According to r2SCAN+rVV10, w-GaN:La with La at 8.33% of cation sites ((0001) film at 0% biaxial strain, one quasi-random Ga44La4N48 cell) has a mean Z* of Ga normal to the c axis of 2.67 e, a mean Z*$_{zz}$ of Ga (z ∥ c) of 2.79 e, a mean Z* of La normal to the c axis of 3.90 e, a mean Z*$_{zz}$ of La (z ∥ c) of 4.03 e, a mean Z* of N normal to the c axis of -2.77 e and a mean Z*$_{zz}$ of N (z ∥ c) of -2.89 e.